Simulation summary

At the r2SCAN meta-GGA level, TiCu2(10-10) [P6/mmm] (3.6 Å thin film) shows a surface energy γ of 2.3 J/m2.
At the GGA-PBEsol level, V3W3Ge2(10-10) [R32] (3.9 Å thin film) shows a surface energy γ of 2.7 J/m2.